DFT results

Compound, Space group, System, Theory, Remark, Result
monoclinic Co7Ni2Ir, C2/m, -, r2SCAN with spin–orbit coupling, -, MAE density 1.48 MJ/m³; MAE 0.12 meV per magnetic atom; magnetic anisotropy field H_K 2.3 T; κ (magnetic hardness) 0.86; theoretical maximum energy product 504 kJ/m³
tetragonal Y2Ti2O5Se2, I4/mmm, -, r2SCAN with spin–orbit coupling, "The undoped crystal's own electrons and holes change the coefficient by 10 μV/K or more up to 10¹⁹ per cm³ at 600 K and up to 10²⁰ at 900 K, and the second set's often at heavier doping and lower temperature too. Those values, of which some even have their sign reversed, hang on the gap, and on giving electrons and holes the same relaxation time. r2SCAN usually makes a gap too narrow. HSE06 gives these bands a gap of 1.13 eV", intrinsic thermopower at 900 K with a scattering rate proportional to the density of states 3 μV K⁻¹
monoclinic La2CuS4, P2_1/c, holes, r2SCAN with spin–orbit coupling, -, Seebeck coefficient at 300 K and a carrier concentration of 1e+21 cm⁻³ 40 μV K⁻¹
orthorhombic SrCaAuAl, Amm2, Mössbauer signal from 197Au nuclei, DFT (r2SCAN), -, QS(Au) 2.81 mm/s; electric field gradient V_zz at Au 24.1 ×10²¹ V/m²; quadrupole asymmetry parameter for gold 0.79